DFT results

## B2CLa [R-3m], no spin
DFT (r2SCAN) results
theoretical density: 5.52 g/cc
atomisation energy per atom: 6.50 eV atom⁻¹
density of states at the Fermi level: 0.30 per eV per atom

## La2AlTe [Cmcm]
r²SCAN+rVV10 results
lowest E_f (antisite pair): 1.00 eV

## Pt4Cu [I4/m]
DFT (r2SCAN) results
rigidity modulus: 63 GPa
tensile modulus: 173 GPa

## I2La2Po [P-3m1]
vdW-DF3-opt2 results
formation energy: -1.36 eV atom⁻¹

## Ni5InAl2 [Cmmm], (110) surface, no spin
DFT (r2SCAN) results
work function φ: 4.65 eV

## BaO5PdTb2 [P4/mbm]
hybrid DFT (HSE06) results
remark: 4f levels left out
theoretical direct band gap: 4.07 eV

## Hf3Cu4Si4 [Immm], (015) surface
DFT (r2SCAN) results
work function φ: 4.27 eV

## InSbSe [Pm], (010) surface
RPBE results
remark: on (010), C nearest to In, O to In and Sb
dissociative chemisorption energy of CO2 with fragments on neighbouring sites at the RPBE level: 1.60 eV